Calculated properties

- RbAgH2Br4 [I222], (100) surface, 9.2 Å film: TPSS calculated direct gap E_g,dir 2.466 eV
- V2CS2 [P-3m1], 2D sheet, 1 ML: HSE06+D3(BJ) electron work function 5.6 eV
- SbAlTe3(010) slab [P21/m], 8.1 Å thick film: PBEsol specific surface energy 0.1 J m⁻²
- In2GeSiO7 [Cm], Pb substituting for In, 1 in 6: DD-r2SCANH (remark: doubtful) calculated largest energy gap near the Fermi level 2.240 eV
- SrCa3Pd4 [P4/mmm]: HSE06 calculated band gap 0.0 eV
- Ag3Cu2Pt2 [Fmmm]: MACE-MPA-0 (machine-learned potential) mixing energy relative to Ag3Cu4 and Ag3Pt4 in the I4/mmm structure -74.36 meV atom⁻¹
- Pt4Cu(110) slab [I4/m], 12.9 Å thick film: LDA electron work function 5.5 eV
- BaNiGa2 [Cmcm]: HSE12 density of states within about 0.4 eV of the Fermi energy 0.393 states/eV per atom
- copper aluminum ditelluride [I-42d], Cu-site Fe (Fe_Cu), 1 out of 8: PBEsol substitution energy 1.3 eV
- Rb2BaO2 [C2/m], O-site Cl (Cl_O), 1 out of 14: vdW-DF-cx (remark: doubtful: it includes the strain energy of another functional's geometry) substitution energy -0.1 eV
- MgMn2Rh3 [P4/mmm], neutral Rh vacancy (V_Rh) (14-fold site), supercell of 24 atoms: SOGGA density of states within about 0.4 eV of the Fermi energy 0.933 states/eV per atom, spin polarisation in the vicinity of the Fermi level 48.78 %, total magnetization of the cell 31.84 μB, maximum site-projected spin moment 3.511 μB
- Zr2CrWTa4C8 [P-1]: r2SCAN+rVV10 density of states within about 0.4 eV of the Fermi energy 0.297 states/eV per atom, spin polarisation in the vicinity of the Fermi level -1.86 %, maximum site-projected spin moment 2.380 μB
- Ta3Nb [P4/mmm], neutral Ta vacancy (next to 8 Ta), 32-atom cell, Ta-rich: PBEsol defect formation enthalpy ΔH_f 3.1 eV
- YAlN2 [Pna21], Pb substituting for Y, 1 in 8: LDA total magnetization of the cell 0.921 μB, maximum site-projected spin moment 0.163 μB
- MoPd3(11-20) slab [R-3m], 11.0 Å thick film: r2SCAN+rVV10+SOC (remark: doubtful: it includes the strain energy of another functional's geometry) specific surface energy 2.3 J m⁻²
- TaRh2 [Cmcm], (001) surface, 3.9 Å film: HSE06 density of states within about 0.2 eV of the Fermi energy 0.795 states/eV per atom